* CaZrN2 (space group Imma): DFT (PBEsol) electronic DOS in a window of about ±0.4 eV centered on the Fermi energy 0.135 states/eV per atom, ΔE vs. R-3m order 124.4 meV/atom
* ScTa<sub>2</sub>Al<sub>4</sub> (space group I4/mmm): PET-MAD-S 1.6 (machine-learned potential) C<sub>44</sub> 77.30 GPa, VRH Poisson's ratio 0.215, longitudinal acoustic velocity (polycrystalline average) 5.693 km/s, polycrystalline shear wave velocity 3.429 km/s, Debye characteristic temperature from elastic data 434.8 K
* Rb<sub>2</sub>Ag<sub>2</sub>HfTe<sub>4</sub> (space group C2/m), (001) in-plane biaxial strain of +2%: SOGGA E(ε) − E(0) 4.534 meV/atom, ⟨σ<sub>∥</sub>⟩ (tension positive) 1.190 GPa
* Pb<sub>4</sub>CdS<sub>2</sub>Te<sub>3</sub> (space group Cm): hybrid DFT (HSE06) computed smallest direct gap 1.177 eV
* ordered Ge<sub>0.5</sub>Si<sub>0.5</sub>O<sub>2</sub> (space group I4<sub>1</sub>md), (001) in-plane biaxial strain of +1.5%: BEEF-vdW E(ε) − E(0) 3.842 meV/atom, ⟨σ<sub>∥</sub>⟩ (tension positive) 4.887 GPa
* TiFeCo4 (space group F-43m): DFT (PBEsol) (remark: doubtful) electronic DOS in a window of about ±0.2 eV centered on the Fermi energy 1.072 states/eV per atom, spin polarization near E<sub>F</sub> -57.56 %, largest local spin magnetic moment μ<sub>spin</sub> 2.766 μB
* Ba<sub>3</sub>Tb<sub>2</sub>O<sub>5</sub>Cl<sub>2</sub> (space group I4/mmm), (110) in-plane biaxial strain of +2.4%: DFT (PBEsol) cell volume per atom 21 Å³/atom
* Ba<sub>2</sub>TaO<sub>4</sub> (space group I4/mmm), uniaxial [001] strain of +1.6%: hybrid DFT (HSE06) computed band gap 0.0 eV
* LuSc3Ru6Ni2 (space group R3m): DFT (r2SCAN) cell volume per atom 16 Å³/atom
* In<sub>3</sub>AlP<sub>3</sub>As (space group Pm), fixed In<sub>3</sub>AlP<sub>3</sub>Sb cell: DFT (r2SCAN) computed band gap 0.8 eV
* Ga4As3P (space group P-43m): DFT (r2SCAN) VRH Poisson's ratio 0.232, Vickers hardness (empirical model) 7.656 GPa, longitudinal acoustic velocity (polycrystalline average) 5.374 km/s, polycrystalline shear wave velocity 3.175 km/s, Debye characteristic temperature from elastic data 373.4 K
* Cu8Ti3 (space group C2/m): DFT (r2SCAN) cell volume per atom 13 Å³/atom
* CaAg<sub>2</sub>S<sub>2</sub> (space group P-3m1): DFT (r2SCAN) CBM effective mass 0.20 mₑ
* Ca<sub>6</sub>CTeCl<sub>6</sub> (space group P4/mmm): DFT (PBEsol) power reflection coefficient at 589 nm 15.98 %, index of refraction n for 589 nm light 2.212, 589 nm extinction coefficient 0.462, index of refraction n for 193 nm light 2.110, 193 nm extinction coefficient 0.977
* Ca<sub>3</sub>YPt<sub>4</sub> (space group I4/mmm): PET-OMAD-S (machine-learned potential) C<sub>44</sub> 41.23 GPa, VRH Poisson's ratio 0.338, longitudinal acoustic velocity (polycrystalline average) 3.503 km/s, polycrystalline shear wave velocity 1.732 km/s, Debye characteristic temperature from elastic data 212.3 K
* Sr<sub>3</sub>Lu<sub>2</sub>O<sub>5</sub>Te (space group P4/mmm): DFT (PBEsol) bulk modulus 83 GPa
* NaIn<sub>3</sub>As<sub>2</sub>Se<sub>2</sub> (space group P-4m2): PBEsol+D3(BJ) (remark: doubtful: it includes the strain energy of another functional's geometry) heat of formation -0.4 eV atom⁻¹
* Sr<sub>3</sub>MoSe<sub>6</sub> (space group C2/m): OFR2 (remark: doubtful: it includes the strain energy of another functional's geometry) heat of formation -1.2 eV atom⁻¹
* VTiNbS<sub>6</sub> (space group Cm): r²SCAN+D3(BJ) (remark: doubtful: it includes the strain energy of another functional's geometry) heat of formation -1.2 eV atom⁻¹
* Cd<sub>4</sub>OS<sub>3</sub> (space group Pmn2<sub>1</sub>), uniaxial [100] strain of -1.5%: hybrid DFT (HSE06) a-axis length 7.941 Å, lattice parameter b 7.030 Å, c lattice constant 6.553 Å, crystallographic density D<sub>x</sub> 5.101 g cm⁻³, ⟨d<sub>NN</sub>⟩ 2.337 Å, min. O–1NN distance 2.216 Å
* PtMoSe<sub>4</sub> (space group C2/m): rVV10 electronic DOS in a window of about ±0.2 eV centered on the Fermi energy 0.581 states/eV per atom, Hill shear modulus 25.03 GPa, VRH Young's modulus 64.33 GPa, VRH Poisson's ratio 0.285
* Nb<sub>2</sub>BiS<sub>6</sub> (space group C2/m), (001) in-plane biaxial strain of -1.5%: DFT (PBEsol) electronic DOS in a window of about ±0.2 eV centered on the Fermi energy 0.273 states/eV per atom, E(ε) − E(0) 4.489 meV/atom, ⟨σ<sub>∥</sub>⟩ (tension positive) -1.882 GPa
* Li<sub>2</sub>TaO<sub>3</sub> (space group Immm): DFT (r2SCAN) a-axis length 2.865 Å, lattice parameter b 4.004 Å, c lattice constant 9.536 Å, crystallographic density D<sub>x</sub> 7.372 g cm⁻³, ⟨d<sub>NN</sub>⟩ 2.011 Å
* Sc2Ni2S7 (space group Fd-3m): PBEsol+DMFT computed band gap 0.0 eV
* Y6Ru4ZnCd (space group P4/mmm), -1.5% uniaxial strain along [001]: PET-MAD-S 1.6 (machine-learned potential) E(ε) − E(0) 1.249 meV/atom, σ (uniaxial, tension positive) -1.310 GPa
* Nb<sub>2</sub>Co<sub>3</sub>Ge (space group P6<sub>3</sub>/mmc): hybrid DFT (HSE06) (remark: doubtful: it includes the strain energy of another functional's geometry) heat of formation 0.0 eV atom⁻¹
* Ti<sub>4</sub>C<sub>3</sub>Bi (space group R-3m): DFT (r2SCAN) a-axis length 3.179 Å, c lattice constant 35.94 Å, crystallographic density D<sub>x</sub> 6.915 g cm⁻³, ⟨d<sub>NN</sub>⟩ 2.239 Å
* SrHOCl (space group P6<sub>3</sub>mc), (11-20) in-plane biaxial strain of +0.75%: hybrid DFT (HSE06) computed band gap 6.5 eV
* ordered Sn<sub>0.5</sub>Ge<sub>0.5</sub>O (space group Pc), (010) in-plane biaxial strain of -0.5%: r²SCAN+rVV10 median optical excitation energy 5.004 eV, E(ε) − E(0) 0.374 meV/atom, ⟨σ<sub>∥</sub>⟩ (tension positive) -0.353 GPa
* CsRbK<sub>2</sub>Ca<sub>4</sub>P<sub>4</sub> (space group I4mm): SevenNet-l3i5 (machine-learned potential) cell volume per atom 33 Å³/atom
* N (space group P42/mnm): r²SCAN+D3(BJ) (remark: doubtful) cell volume per atom 19 Å³/atom
* YGaH<sub>6</sub> (space group Fm-3m): DFT (PBEsol) (remark: without LO-TO splitting) top zone-centre optical mode 1886 cm^-1